amorphous gallium zinc oxide with an atomic Ga:Zn ratio of 2:1, O atom (bonded to 1 Ga and 2 Zn at 1.80 to 1.94 Å), defect-free, melt-quenched sample 6 by r2SCAN with semicore states (remark: such values missed their lab check; a learned potential made the glass) → oxygen-17 quadrupolar coupling C_Q 5.83 MHz
amorphous multicomponent oxide with In, Ga and Zn cations in a mole ratio of 2:1:3, In atom (bonded to 5 O at 2.05 to 2.49 Å), defect-free, melt-quenched sample 3 by LAK on r2SCAN geometries (remark: such values missed their lab check, which had only other elements; a learned potential made the glass) → ¹¹⁵In nuclear quadrupole coupling constant (C_Q) -176 MHz
Ir diffusion along the (112̄1)[11̄00] symmetric tilt grain boundary in hcp Ru by r²SCAN (remark: this method missed its lab check) → Ir_Ru–V_Ru pair migration barrier along [11̄00] 1.46 eV, Ir_Ru–V_Ru pair migration barrier along [112̄6̄] 1.49 eV
non-polar orthorhombic (Pbcn) HfO2, clamped to the polar phase's (101) plane at +3% biaxial strain, in its own lowest orientation by LDA (remark: not checked against measurements) → smallest pseudocubic lattice constant 4.893 angstrom, middle pseudocubic lattice parameter 5.127 angstrom, maximum pseudocubic lattice parameter 5.617 angstrom
AlN, carbon replacing nitrogen adjacent to oxygen replacing nitrogen (C_N–O_N), charge +1, spin 1/2, about C1 symmetry, nucleus: N with 4 Al at 1.86 to 1.94 Å, 3.08 Å from the atom with the most spin by HSE → a_iso(¹⁴N) 6.35 MHz, ¹⁴N anisotropic hyperfine constant b (A∥ = a + 2b) 2.92 MHz, ¹⁴N NQCC 0.39 MHz, ηQ 0.68, net unpaired spin inside the atomic Voronoi polyhedron 0.052 electrons, net s-electron spin within the atom's projector augmented-wave sphere 0.003 electrons
amorphous In-Ga oxide (In:Ga = 1:5), O atom (bonded to 1 In and 2 Ga; 3.06 Å from the defect) at an O vacancy (charge 0; the missing O was bonded to 1 In and 2 Ga; nearest metals Ga at 1.5 Å, Ga at 1.7 Å, In at 2.2 Å, Ga at 3.5 Å and Ga at 3.6 Å) by LAK on r2SCAN geometries (remark: such values missed their lab check; a learned potential made the glass) → oxygen-17 quadrupolar coupling C_Q 4.98 MHz
SiO2 on Si(001), O atom (bonded to 2 Si at 1.62 to 1.64 Å with an angle of 167°; 3.8 Å from the defect's centre; 1.1 Å into the amorphous SiO2 from the interface) at a Si dangling bond (backed by three Si, a model of the Pb1 centre) with added Br (charge 0; at the interface) in a stack by HSE06 ΔSCF (remark: atoms' shifts narrowly missed their lab check; one small model of the interface) → XPS binding-energy shift of O 1s from the same atom's defect-free value -0.15 eV
CdTe (space group F-43m) doped with 4.5×10²⁰ cm⁻³ Cl occupying 3.12% of the Te sublattice, periodic neutral dopants, pristine r2SCAN+rVV10 cell by r²SCAN (remark: not checked against measurements; rough, as the carriers share unlike valleys) → mean normal strain (εxx + εyy + εzz)/3 on freeing the cell 0.045 %, linear lattice strain per unit dopant concentration 1.01 Å³, calculated energy gap change attributable purely to doping-induced lattice strain -0.004 eV
α-quartz SiO₂ [P3₂21, trigonal], technetium replacing silicon (Tc_Si), charge 0, spin 1/2, about C2 symmetry, nucleus: Si with 4 O at 1.60 to 1.62 Å, 3.16 Å from the atom with the most spin, mean of 2 alike by PBEsol on HSE06 geometries (remark: the ground state is unsure; the isotropic part lacks core polarization) → A_iso(²⁹Si) -2.93 MHz, b(²⁹Si) (A∥ = a + 2b) -0.81 MHz
bare Si(111), with adatoms and rest atoms (2×2), O atom (bonded to H and C) of intact adsorbed acetic acid, coverage 0.65 × 10¹⁴ cm⁻² by HSE06 ΔSCF on r2SCAN+rVV10 geometries (remark: the real surface's full reconstruction is left out; at best metastable, as a reacted form is lower; a bond of the surface opens) → BE(O 1s) relative to E_vac of the surface prior to adsorption (single-line experimental calibration) 537.65 eV
Ru diffusion along the coincidence interface of Rh(111) with O-terminated α-quartz SiO2(0001), matched at 13:4 surface cells, rotated by 13.9°, SiO2 strained by -1.5% and -1.5% by RPBE (remark: the same calculation in r2SCAN missed its lab check; an idealized interface) → energy difference between substitutional Ru and the most stable state of Ru there 0.38 eV, ΔE(Ru_Rh–V_Rh) vs. the lowest-energy Ru configuration there 0.00 eV, relative stability of the Ru interstitial/interstitialcy (energy above the lowest-energy Ru state there) 1.64 eV
Nb [Im-3m], La on Nb's site by r²SCAN → q_Bader(La) 0.17 e, magnetic moment on the La atom 0 μB, relaxation volume ΔV_rel 8.8 Å³, shortest La-Nb interatomic distance 2.95 angstrom
isolated Lu⁰–Hg⁰ atom pair, lowest-energy state found, with respect to the isolated atoms by scalar-relativistic LDA (remark: not checked against measurements) → pair interaction energy at an interatomic distance of 0.45 Å 7516.6 eV, pair interaction energy at an interatomic distance of 0.5 Å 5288.7 eV, pair interaction energy at an interatomic distance of 0.6 Å 2680.0 eV, pair interaction energy at an interatomic distance of 0.7 Å 1468.0 eV, pair interaction energy at an interatomic distance of 0.8 Å 840.9 eV, pair interaction energy at an interatomic distance of 0.9 Å 497.7 eV
the aqueous cleavage of the Si-O bond of Si(CH=CH2)(CH3)2-OSiH3 (a cluster model of a silylated oxide or low-k film) by water, 3 further explicit waters, in pure water, direct path with no adduct by ωB97M-V/SMD//B3LYP-D4 (remark: this method missed its lab check) → E_elec(RC) rel. to isolated reactants -26.9 kJ/mol, electronic energy of the transition state relative to the separated reactants (Si-O forms, Si-O breaks and 4 H transfers) 88.5 kJ/mol, electronic energy of the post-reactive complex measured from the reactants at infinite separation -17.8 kJ/mol
clean Rh(111), band of the Rh-O stretch of O bonded to Mo and Rh (2 modes per cell) at the reacting site before the step MoO2Cl* → MoO2* + Cl* (earlier: MoO2Cl2 dissociates at its bond to Cl), computational cell 1.0 nm² in area by r2SCAN+rVV10 (remark: such values missed their lab check in r2SCAN+rVV10) → harmonic freq. (intensity-weighted avg.) 373 cm^-1
one Fe adatom at the triangular-microfaceted B step of the Pt(111) surface by transition-state theory on PBEsol (remark: the same calculation in r2SCAN+rVV10 missed its lab check on barriers) → periphery-diffusion hopping rate per path along the foot of the step at 25 °C 860000 s⁻¹, periphery-diffusion hopping rate per path along the foot of the step at 100 °C 1.7e+07 s⁻¹, periphery-diffusion hopping rate per path along the foot of the step at 250 °C 5e+08 s⁻¹, periphery-diffusion hopping rate per path along the foot of the step at 400 °C 3.2e+09 s⁻¹
Hf(NEtMe)4 adsorbed on bare β-Si3N4(0001), coverage 0.67 per nm², intact by r2SCAN+rVV10 (remark: partly dissociated, with a bond stretched by over 18%; the surface is metastable, as it has a lower form) → net Bader charge of the adsorbate -0.28 e, vacuum level shift ΔE_vac due to adsorption -1.41 eV
vacant O site near the interface of orthorhombic-phase HfO₂(100) on amorphous SiO₂, 1.9 Å into the amorphous SiO2 from interface 1, total charge 0, reaction: Si-Si + H2O → Si-OH + H-Si by HISS (remark: one path at one site in one model; the bonds that change differ from those named; not checked against measurements) → barrier for the forward reaction 2.37 eV, barrier height for the reverse reaction 1.97 eV, reaction energy ΔEr (EFS − EIS) 0.41 eV
amorphous gallium zinc oxide with an atomic Ga:Zn ratio of 1:2, Zn atom (bonded to 4 O at 1.90 to 2.07 Å), defect-free, melt-quenched sample 4 by r2SCAN with semicore states (remark: such values missed their lab check; a learned potential made the glass) → QCC C_Q for Zn-67 32.5 MHz
beta-Ga₂O₃, carbon replacing oxygen adjacent to zinc replacing gallium (C_O–Zn_Ga), charge 0, at a 3-fold site of O and a 4-fold site of Ga, C1 symmetry, local vibrational mode: the only one, mainly a stretch of O-C by r²SCAN (remark: its lab check passed, but had no case like this; may lie within the host's longitudinal optical band) → harmonic wavenumber shift Δν for ¹⁸O-for-¹⁶O substitution at one oxygen atom 1.48 Å from the defect's carbon -12.6 cm^-1
interfacial Ti in a coherent heterostructure of Cu(111) and two h-BN layers, 1 solute per 0.66 nm², 1:1 surface unit cell match, twist angle 0°, BN strain 0.7% and 0.7% by r2SCAN+rVV10 (remark: the same calculation in r2SCAN missed its lab check; an idealized interface, with no sites tried inside the BN) → Rice-Wang ΔW_sep per solute, solute retained on the cleaved Cu surface (< 0 embrittling) 0.02 eV, change in the Griffith work of interfacial separation due to the solute (solute on the Cu fracture surface) 0.00 J/m²
clean Au(111), ordered monolayer of the phosphonic acid C11H23O3P (R-PO(OH)2 → RPO3H* + ½ H2, R = undec-10-enyl), 3.92 molecules/nm², 2 per cell by rev-vdW-DF2 (remark: this kind of calculation missed its lab check; without the herringbone reconstruction) → molecular layer thickness, taken as the vertical distance from the uncoated surface's top atom to the layer's top atom, H not counted 13.2 angstrom
the aqueous cleavage of the Si-O bond of Si(OH)3-OH by water (helped by F⁻), 3 further explicit waters, etchant at 1 mol/L, associative path by ωB97M-V/C-PCM//B3LYP-D4 (remark: this method missed its lab check) → free energy of the product complex with respect to the isolated reactants at 25 °C 1.1 kJ/mol
amorphous multicomponent oxide with In, Ga and Zn cations in a mole ratio of 3:2:1, O atom (bonded to 1 In and 2 Ga; 1.90 Å from the defect) at an O vacancy holding two H (charge +2; as one H on metal and a hydroxyl; the missing O was bonded to 2 In and 2 Ga; nearest metals Ga at 1.7 Å, In at 2.3 Å, In at 2.4 Å, Ga at 2.6 Å and In at 3.5 Å) by r²SCAN (remark: such values missed their lab check; a learned potential made the glass) → oxygen-17 quadrupolar coupling C_Q 4.50 MHz, asymmetry parameter η of the electric field gradient tensor 0.27